Calculated properties

| formula | case | method | remark | highest filled level relative to the polar Pca21 film's (aligned at the anions) [eV] | lowest empty level relative to the polar Pca21 film's (aligned at the anions) [eV] |
|---|---|---|---|---|---|
| polar orthorhombic (Pca21) HfO2 | clamped to the polar phase's (111) plane at -2% biaxial strain, in its own lowest orientation | HSE06 on r2SCAN+rVV10 geometries | not checked against measurements | 0.00 | 0.00 |